First-principles data

With r2SCAN, we obtain for ScCo4Sn [F-43m] an interband ε2 (3 eV) of 15 and an interband ε2 (5 eV) of 8.6.
Calculations on SrLaAgAu [Amm2, #38] with r2SCAN yield an interband ε2 (0.5 eV) of 81, an interband ε2 (0.75 eV) of 53, an interband ε2 (1 eV) of 31, an interband ε2 (1.25 eV) of 20, an interband ε2 (1.5 eV) of 13 and an interband ε2 (2 eV) of 7.6.
With r2SCAN, we obtain for La₄Pd₂Cu₅ [P2/m, #10] an interband ε2 (0.5 eV) of 75, an interband ε2 (0.75 eV) of 47, an interband ε2 (1 eV) of 35, an interband ε2 (1.25 eV) of 28, an interband ε2 (1.5 eV) of 21 and an interband ε2 (2 eV) of 13.
Calculations on V12CoSi3 [Pmmm] with r2SCAN yield an interband ε2 (3 eV) of 20 and an interband ε2 (5 eV) of 10.
With r²SCAN+rVV10, we obtain for RuSb4 [C2/c] an interband ε2 (3 eV) of 24 and an interband ε2 (5 eV) of 11.
With r2SCAN, we obtain for Sc₂Rh₄ZnAl [P4/mmm, #123] an interband ε2 (3 eV) of 12 and an interband ε2 (5 eV) of 14.
Calculations on Ba2ZnGe3 [P63/mmc] with r2SCAN yield an interband ε2 (0.5 eV) of 13, an interband ε2 (0.75 eV) of 9.6, an interband ε2 (1 eV) of 7.8, an interband ε2 (1.25 eV) of 17, an interband ε2 (1.5 eV) of 20 and an interband ε2 (2 eV) of 17.
Calculations on Y₅AuGa₂ [I4/mcm, #140] with r2SCAN yield an interband ε2 (3 eV) of 6.8 and an interband ε2 (5 eV) of 8.7.
Calculations on Pd₃Pt₄In [I4/mmm, #139] with r2SCAN yield an interband ε2 (0.5 eV) of 115, an interband ε2 (0.75 eV) of 66, an interband ε2 (1 eV) of 57, an interband ε2 (1.25 eV) of 43, an interband ε2 (1.5 eV) of 35 and an interband ε2 (2 eV) of 22.
Calculations on Sr2Pt3AuGa4 [P-4m2] with r2SCAN yield an interband ε2 (3 eV) of 5.8 and an interband ε2 (5 eV) of 4.7.
With r2SCAN, we obtain for NiRuZnGa [Pmmm] an interband ε2 (0.5 eV) of 25, an interband ε2 (0.75 eV) of 26, an interband ε2 (1 eV) of 23, an interband ε2 (1.25 eV) of 20, an interband ε2 (1.5 eV) of 21 and an interband ε2 (2 eV) of 19.
Calculations on MoPdPt [Pnma, #62] with r2SCAN yield an interband ε2 (3 eV) of 32 and an interband ε2 (5 eV) of 7.5.
With r2SCAN, we obtain for TaNbNiP [P2₁/m, #11] an interband ε2 (3 eV) of 18 and an interband ε2 (5 eV) of 12.
With r2SCAN, we obtain for NbV₂Sn [P4/mmm, #123] an interband ε2 (0.5 eV) of 23, an interband ε2 (0.75 eV) of 31, an interband ε2 (1 eV) of 31, an interband ε2 (1.25 eV) of 28, an interband ε2 (1.5 eV) of 32 and an interband ε2 (2 eV) of 30.
Calculations on Mg₂Hf₃Zr₂ [Cmmm, #65] with r2SCAN yield an interband ε2 (3 eV) of 12 and an interband ε2 (5 eV) of 7.0.
With r2SCAN, we obtain for Y₅Zn₄Al [P4/mmm, #123] an interband ε2 (0.5 eV) of 17, an interband ε2 (0.75 eV) of 9.3, an interband ε2 (1 eV) of 12, an interband ε2 (1.25 eV) of 19, an interband ε2 (1.5 eV) of 24 and an interband ε2 (2 eV) of 21.